First-principles data

Formula	Case	Functional	Remark	¹⁷O quadrupolar coupling constant C_Q [MHz]
a-InGaZnO4 obtained at a quenching rate of 270 K ps⁻¹	O atom (bonded to 2 In and 1 Ga; 3.25 Å from the defect) at an O vacancy (charge +2; the missing O was bonded to 3 In and 1 Ga; nearest metals In at 2.2 Å, In at 2.3 Å, Ga at 2.3 Å, In at 2.7 Å and In at 3.4 Å)	LAK on r2SCAN geometries	such values missed their lab check; a learned potential made the glass; the structure isn't a minimum in HSE06; the sign means little, as η is near 1	3.38